Simulation summary

With PET-OMat-S (machine-learned potential), we obtain for Ga2 Hf1 Pt4 Y1 (space group #187) a lowest optical phonon at the zone centre (negative if imaginary) of 56.56 cm⁻¹.

Calculations on Br4 Ca1 Tl2 (space group #12) with SevenNet-0 (machine-learned potential) yield a lowest optical phonon at the zone centre (negative if imaginary) of 18.86 cm⁻¹.

Calculations on Cl1 H1 S1 Zr1 (space group #160) with PET-OMat-S+D3(BJ) (machine-learned potential) yield a lowest optical phonon at the zone centre (negative if imaginary) of 186.2 cm⁻¹.

With EAM (force field), we obtain for Co2 Ni2 Pd1 (space group #139) a lowest optical phonon at the zone centre (negative if imaginary) of 105.0 cm⁻¹.

With PET-OMAD-S+D3(BJ) (machine-learned potential), we obtain for Mo1 Re1 Se6 Ta1 (space group #8) a lowest optical phonon at the zone centre (negative if imaginary) of 80.18 cm⁻¹.

Calculations on Ag1 Pd1 Zr4 (space group #123) with PBEsol yield a lowest optical phonon at the zone centre (negative if imaginary) of 79.85 cm⁻¹.

Calculations on TaV5W6 (space group Immm) with SevenNet-l3i5 (machine-learned potential) yield a lowest optical phonon at the zone centre (negative if imaginary) of 94.45 cm⁻¹.

With PET-OMAD-S (machine-learned potential), we obtain for As4 Cu1 Pd1 Sr2 (space group #38) a lowest optical phonon at the zone centre (negative if imaginary) of 53.67 cm⁻¹.

Calculations on P1 Pd8 Si2 (space group #12) with PBEsol yield a lowest optical phonon at the zone centre (negative if imaginary) of 59.64 cm⁻¹.

With SevenNet-l3i5 (machine-learned potential), we obtain for Ag2 Au4 Pd5 (space group #2) a lowest optical phonon at the zone centre (negative if imaginary) of 55.43 cm⁻¹.

Calculations on CaAg2TeSe4 (space group Imma) with PET-OMAD-S (machine-learned potential) yield a lowest optical phonon at the zone centre (negative if imaginary) of -25.63 cm⁻¹.

With MACE-MPA-0+D3(BJ) (machine-learned potential), we obtain for Hf2 S3 Se3 Zr1 (space group #157) a lowest optical phonon at the zone centre (negative if imaginary) of 56.41 cm⁻¹.

With r²SCAN, we obtain for Au1 Co1 Cu4 Sn6 (space group #164) a lowest optical phonon at the zone centre (negative if imaginary) of 45.94 cm⁻¹.

Calculations on Al4 Fe5 W1 (space group #123) with r²SCAN (remark: doubtful: it relaxed to a cell whose proportions differ from the given one's by over 8%) yield a lowest optical phonon at the zone centre (negative if imaginary) of 56.14 cm⁻¹.

Calculations on Cd2 Mg1 S5 Zn2 (space group #44) with PET-OMAD-S (machine-learned potential) yield a lowest optical phonon at the zone centre (negative if imaginary) of 42.47 cm⁻¹.

Calculations on Ge2 La1 Ni1 Pd1 (space group #129) with SevenNet-l3i5 (machine-learned potential) yield a lowest optical phonon at the zone centre (negative if imaginary) of 63.98 cm⁻¹.

Calculations on Hf5Mn4Ga (space group P4/mmm) with PBEsol yield a lowest optical phonon at the zone centre (negative if imaginary) of 36.28 cm⁻¹.

Calculations on Cl1 Cs1 O2 Rb1 (space group #8) with PBEsol yield a lowest optical phonon at the zone centre (negative if imaginary) of 38.23 cm⁻¹.

With PET-MAD-S 1.6 (machine-learned potential), we obtain for Ag1 Mg2 Y3 (space group #123) a lowest optical phonon at the zone centre (negative if imaginary) of 69.89 cm⁻¹.

Calculations on Co4 Fe5 Pd1 (space group #83) with PBEsol yield a lowest optical phonon at the zone centre (negative if imaginary) of 99.15 cm⁻¹.

With MACE-MPA-0 (machine-learned potential), we obtain for Co2 Ge3 (space group #15) a lowest optical phonon at the zone centre (negative if imaginary) of 57.72 cm⁻¹.

Calculations on Na2 Nb1 O4 Tl1 (space group #121) with PBEsol yield a lowest optical phonon at the zone centre (negative if imaginary) of -37.66 cm⁻¹, a mean electronic relative permittivity of 3.903, a long-wavelength refractive index (mean over directions) of 1.976 and a birefringence (extraordinary less ordinary index) of -0.013.

Calculations on Au5 Ti3 (space group #123) with MACE-MPA-0 (machine-learned potential) yield a lowest optical phonon at the zone centre (negative if imaginary) of 52.31 cm⁻¹.

With SevenNet-l3i5 (machine-learned potential), we obtain for Sc4FeBi (space group C2/c) a lowest optical phonon at the zone centre (negative if imaginary) of 48.75 cm⁻¹.